Computed values

formula; case; method; remark; Lu incorporation energy from bixbyite Lu2O3 with monoclinic ZrO2 formed [eV per Lu]
free-standing ZrO2 slab (parent phase: polar orthorhombic Pca21, orientation: (001), cation layers: 6); polar axis ∥ c, per 1×2 cell of 53 Å²: 2 OH⁻ on the positive face, 2 H⁺ on the negative face, 2 Lu-for-Zr substitutions, 1 O vacancy, with Lu in the surface cation layer at the positive end of the polarization; LDA on r2SCAN+rVV10 geometries; not checked against measurements; -0.015